Task: estimate the Meep, on r²SCAN result for AgCu7 in Pmmm.
Answer: contrast of the reticle's dense line/space pattern 94.5 % and mask's best-focus shift between two pitches 12.7 nm

Q: What does Meep, on r²SCAN give for AlZr6O in R-3?
A: The contrast of the reticle's dense line/space pattern is 93.6 % and the mask's best-focus shift between two pitches is 10.0 nm.

Q: What does Meep, on r²SCAN give for Ho2PdTl2In6 in P4/mmm?
A: The contrast of the reticle's dense line/space pattern is 92.9 % and the mask's best-focus shift between two pitches is 15.8 nm.

Q: What does Meep, on r²SCAN give for PrLiSb in P4/nmm?
A: The contrast of the reticle's dense line/space pattern is 93.1 % and the mask's best-focus shift between two pitches is 11.1 nm.

Task: estimate the Meep, on r²SCAN result for Hg2Tl5Te5 in C2/m.
Answer: contrast of the reticle's dense line/space pattern 94.1 % and mask's best-focus shift between two pitches 14.3 nm

Q: What does Meep, on r²SCAN+rVV10 with the gap of HSE06 give for MgSnSb2 in I-42d?
A: The contrast of the reticle's dense line/space pattern is 91.8 % and the mask's best-focus shift between two pitches is 13.1 nm.

Task: estimate the Meep, on r²SCAN result for Zr2B in Cmcm.
Answer: contrast of the reticle's dense line/space pattern 93.8 % and mask's best-focus shift between two pitches 8.8 nm

Q: What does Meep, on r²SCAN give for UIrSi in Pnma?
A: The contrast of the reticle's dense line/space pattern is 95.6 % and the mask's best-focus shift between two pitches is 6.6 nm.

Task: estimate the Meep, on r²SCAN result for Al2Zn3Ba in P6/mmm.
Answer: contrast of the reticle's dense line/space pattern 94.3 % and mask's best-focus shift between two pitches 19.4 nm

Task: estimate the Meep, on r²SCAN result for TaRuO4 in I41md.
Answer: contrast of the reticle's dense line/space pattern 99.8 % and mask's best-focus shift between two pitches 9.5 nm

Task: estimate the Meep, on r²SCAN result for Hf2FeSi2 in C2/m.
Answer: contrast of the reticle's dense line/space pattern 96.5 % and mask's best-focus shift between two pitches 4.9 nm

Q: What does Meep, on r²SCAN give for In2Co2Mn in Immm?
A: The contrast of the reticle's dense line/space pattern is 92.4 % and the mask's best-focus shift between two pitches is 10.6 nm.